DFT (r2SCAN) predicts that AuSiY (Pnma, #62) has a density of states within about 0.4 eV of the Fermi level of 0.339 states/eV per atom.
HISS predicts that the Cu2F8Zr (101) surface (I422, #97) (film thickness 4.7 Å) has a net magnetic moment of 0.18 μB per atom.